Calculated properties

Within PBEsol, SrAg2TeS (Cmcm) (remark: doubtful: the cell and its end members may not have kept one structure) is found to have an energy of mixing from SrAg2Te2 and SrAg2S2 in the I4/mmm structure of 6.726 meV/atom.
Within SG4, Ga4As3Bi (P-43m) is found to have an energy of formation of -0.13 eV/atom.
Within r²SCAN+rVV10, Ag substituting for Mg (site 3 of 3) in Mg3Cd3S5Se (Pm) (1 in 6) is found to have a substitution energy of 4.09 eV.
The (10-10) surface plane of Zr3Au3Cu2 (P-62m) (film 5.9 angstroms in thickness) was studied in r²SCAN+D3(BJ)-ATM, where its density of states within about 0.2 eV of the Fermi level equals 1.258 states/eV per atom.
Within vdW-DF2, ordered Ti4Al1.5Ga1.5 (C2/m) is found to have a theoretical band gap of 0.00 eV.
Within r2SCAN, the (100) surface of Hf2Co2In (P4/mbm) (3.5 Å film) is found to have a mean distance to the nearest neighbour of 2.452 Å, a distance between the film's outermost nuclei of 2.362 Å and a shortest distance between two atoms of 2.424 Å.
Within LDA, a neutral Si vacancy (VSi) (next to 1 C) in GeSi6C (Amm2) (64 atoms/cell) is found to have a density of states within about 0.4 eV of the Fermi level of 0.149 states/eV per atom.
Within PBEsol, Pb8Te (I4/mmm) is found to have a bulk modulus of 48 GPa.
Within PBEsol, the (10-11) surface of Mg3Pd4Al2 (P-3m1) (10.3 Å film) is found to have a density of states within about 0.2 eV of the Fermi level of 0.396 states/eV per atom.
Within GW (G0W0 from r²SCAN), ordered CdS0.75Se0.25 (P-4m2) is found to have a theoretical widest gap near the Fermi level of 1.607 eV and a theoretical gap between filled and empty levels of 1.607 eV.
The (1 1 0) surface plane of half-Heusler TaIrGe (film 6.3 angstroms in thickness) was studied in HSE06, where its work function equals 4.48 eV.
Within PBEsol, Pt5Ni4 (I4/mmm) is found to have a lowest optical phonon at the zone centre (negative if imaginary) of 87.40 cm⁻¹.